formula & space group & system & functional & work function Φ [eV] \\
\hline
(100) Ni8SnAs2 surface & P-1, #2 & 12.3 Å thick & r2SCAN & 4.75 \\